Computed values

Calculations on the gas-phase dissociation GeCl4(NHMe2) → GeCl4 + HNMe2 with B2GP-PLYP-D3(BJ)//ωB97X-D3(BJ) (remark: not checked against measurements) yield a bond dissociation energy D_0 of 0.37 eV.